Compound; Space group; System; Method; Remark; Result
ordered LiAl₀.₅Ga₀.₅TeSe; P1, no. 1; -; PBE0; -; calculated band gap 3.66 eV
Pd₅Al₃; Pbam, no. 55; Ga substituting for Al (8-fold site), 1/12 substitution; r²SCAN; -; substitution energy 0.59 eV
NbMoO₄; I-4m2, no. 119; neutral O-site vacancy (next to 1 Mo and 2 Nb), cell size N_atoms = 30; r²SCAN; -; density of states within about 0.4 eV of the Fermi level 0.241 states/eV per atom
TiSnPtS₆; R3, no. 146; freestanding sheet, number of layers: 4; r²SCAN+rVV10; -; electron effective mass 1.00 electron masses
YFeGe (1 0 0); I4/mmm, no. 139; thickness t = 8.0 Å; HSE; doubtful: it includes the strain energy of another functional's geometry; surface energy 1.42 J/m²
Sn2SiSe3S; Cm; -; GGA-PBEsol; doubtful: the gap is so narrow that the bands may be inverted; hole mass (harmonic mean over directions) 0.173 m_e
monazite-type SrSeO₄; -; -; HSE; -; "calculated widest gap near the Fermi level 6.065 eV; calculated gap between filled and empty levels 6.065 eV"
KCaAs; P4/nmm; -; HSE; -; calculated band gap 2.04 eV
MnRu2As; Fm-3m; -; WC; -; "density of states within about 0.2 eV of the Fermi level 0.603 states/eV per atom; mean Fermi velocity 3.118 10⁵ m/s; spin polarisation near the Fermi level 92.22 %; largest spin moment on one atom 3.215 μB"
ScIrGa₂; P2₁/m, no. 11; -; GGA-PBEsol; -; bulk modulus 131 GPa
cubic CaSiO3 perovskite; Pm-3m; Sb substituting for Ca, 1 in 8; HSE; doubtful: it includes the strain energy of another functional's geometry; substitution energy 9.51 eV
YHfNi₂Al₄; Amm2, no. 38; neutral antisite Al on the Hf sublattice, 32-atom simulation cell, with respect to the elemental phases; HSE; doubtful: it includes the strain energy of another functional's geometry; formation energy 1.22 eV
CaAu₂AgZn₂; P-3m1, no. 164; Hg substituting for Zn, 1/12 substitution; GGA-PBEsol; -; substitution energy 0.25 eV
Mn₂Fe₂Co; I4/mmm, no. 139; -; PBEsol+DMFT; -; "largest lasting moment of a d shell in the paramagnet 2.083 μB; largest instantaneous moment of a d shell 2.489 μB"
Ti₄Co₃Pd; R-3m, no. 166; neutral antisite Co on the Pd sublattice, cell size N_atoms = 32; GGA-PBEsol; -; "density of states within about 0.4 eV of the Fermi level 1.228 states/eV per atom; spin polarisation near the Fermi level 4.48 %; net spin moment of the cell 7.487 μB; largest spin moment on one atom 0.908 μB"
Co₄Pd₈NiPt₃; R3m, no. 160; -; r²SCAN; -; "density of states within about 0.4 eV of the Fermi level 0.968 states/eV per atom; spin polarisation near the Fermi level -49.66 %; largest spin moment on one atom 2.160 μB"
IrIn₂BiO₈; Cmmm, no. 65; neutral O-site vacancy (next to 1 Bi and 2 In), cell size N_atoms = 24; r²SCANh; not the ground state; "calculated widest gap near the Fermi level 0.802 eV; calculated gap between filled and empty levels 0.802 eV; net spin moment of the cell 4 μB; largest spin moment on one atom 0.961 μB"
Rh3Sn4; C2/m; -; HSE; -; calculated band gap 0.00 eV
A15 Ta₃Au; -; Nb substituting for Au, 25% Nb doping; HSEsol; -; density of states within about 0.4 eV of the Fermi level 0.637 states/eV per atom
TiPtSe4; C2/m; sheet, 1 layer; rVV10; -; formation energy -0.57 eV per atom
CaPdCd; Pnma, no. 62; neutral Ca-site vacancy, 24-atom simulation cell, with respect to the elemental phases; r²SCAN+D3(BJ); -; formation energy 2.91 eV
Ag5Se4; I4/m; -; BEEF-vdW; doubtful: it includes the strain energy of another functional's geometry; formation energy 0.07 eV per atom
Hf3ZrTiN5; R3m; Se substituting for N (site 2 of 5), 1 in 20; vdW-DF3-opt1; -; density of states within about 0.4 eV of the Fermi level 0.341 states/eV per atom
TiAlNb₂C₄ (0 1 0); C2/m, no. 12; thickness t = 4.6 Å; GGA-PBEsol; -; work function 4.33 eV